crystal, case, method, remark, result
N(CH3)2(a) + CH3OH(a) → HN(CH3)2(a) + CH3O(a) on a Mo(321) surface, -, optB88-vdW//rev-vdW-DF2, not checked against measurements, "energy change of the surface reaction, each species adsorbed on its own -0.57 eV"
bare Ru(0001) surface, "reaction [C2H3O2]* + HfCpCl3 → Cl* + [C2H3O2]Hf(C5H5)Cl2* (HfCpCl3 = trichloro(cyclopentadienyl)hafnium) at a full inhibitor layer of acetic acid (bound by AcOH → C2H3O2* + ½ H2; 7.6 per nm²), A = 1.57 nm² per cell", optB88-vdW//r²SCAN+rVV10, "not checked against measurements; a product has no bond to the surface, and might desorb", reaction energy from the separated reactants to the adsorbed products -0.98 eV
bare W(110) surface, "reaction Mo(CO)6 → Mo(CO)5* + CO* at a full inhibitor layer of 1,3-dimethylimidazol-2-ylidene (bound by IMe → C5H7N2* + ½ H2; 3.4 per nm²), A = 1.48 nm² per cell", rev-vdW-DF2//r²SCAN+rVV10, not checked against measurements; other bonds change too, reaction energy from the separated reactants to the adsorbed products -2.37 eV
decomposition of adsorbed CHCHO to adsorbed HCO and adsorbed CH on the Ir(211) surface, -, rev-vdW-DF2, not checked against measurements, "energy change of the surface reaction, each species adsorbed on its own -0.44 eV"
amorphous SiO2 with 4.1 OH per nm², "reaction O-H* + AlMe2(OiPr) → O-AlMe(OiPr)* + CH4 (AlMe2(OiPr) = isopropoxodimethylaluminium) at a full inhibitor layer of acetic acid (bound by AcOH + OH* → C2H3O2* + H2O; 3.4 per nm²), 1.45 nm² cell", optB88-vdW//r²SCAN+rVV10, not checked against measurements; one patch of a glass that a learned potential made; the separated products may be too high; the slab has a lower form, "overall reaction energy, separated reactants to separated products -2.44 eV"